Computed values

The reaction Sn-O-H* + Sn(NMe2)4 → Sn-O-Sn(NMe2)3* + HNMe2 (next cycle's ligand exchange; following O-H* + SnCl4 → O-SnCl3* + HCl and then O-SnCl3* + H2O → O-SnCl2(OH)* + HCl and then O-SnCl2(OH)* + H2O → O-SnCl(OH)2* + HCl and then O-SnCl(OH)2* + H2O → O-Sn(OH)3* + HCl; the grafted Sn is bonded to one O and one OH of the surface) on α-cristobalite SiO2(101) with a single-silanol surface concentration of 4.9 × 10¹⁴ cm⁻² (computational cell spanning 1.63 nm^2) was studied in RPBE//r²SCAN+rVV10 (remark: not checked against measurements; the starting surface has a lower form), where its binding energy of the reactant to the surface (negative if bound) equals 0.27 eV, its ΔE from infinitely separated reactants to infinitely separated products equals -0.24 eV, its ΔE_rxn (separated reactants → separated products, best site found) equals -0.54 eV, its pre-desorption reaction energy E_rxn (vs. separated reactants) equals -0.58 eV and its E_des of the gas-phase product equals 0.34 eV. H_i near the interfaces of the Hf0.5Zr0.5O2/SiO2/Si(001) stack (0.7 Å into the amorphous SiO2 from interface 2, the first interface of SiO2 with Hf0.5Zr0.5O2, bonded to 1 O at charge +1, bonded to 1 Hf + 1 Zr at charge -1) was studied in HSE06 hybrid DFT (remark: one site in one model; its depth differs with its charge), where its net spin moment, q = -1 equals 0.00 μ_B, its d(H–Hf), shortest bond of the H atom, q = -1 equals 1.897 angstrom and its Q(H) from IAO analysis, charge state -1 equals -0.21 e.